fully quasi-harmonic phonons in HSE06 (with r²SCAN's k-mesh correction) gives MgCaTe2 in R-3m, no. 166 a full-QHA orientation-averaged linear expansion coefficient αL at 300 K with the HSE06 hybrid functional of 20.4 ×10⁻⁶ K⁻¹.